Simulation summary

HSE06-D3(BJ)//r²SCAN+rVV10 predicts that Mo(CO)6 adsorbed on a full inhibitor layer of methanesulfonic acid (bound by MeSO3H + OH* → CH3SO3* + H2O; 3.4 per nm²), less one molecule per cell, on amorphous SiO2 with 4.1 OH per nm² (1.45 nm² cell) (remark: not checked against measurements; one patch of a glass that a learned potential made; the slab has a lower form) has a molecular adsorption energy (negative if bound) of -0.96 eV.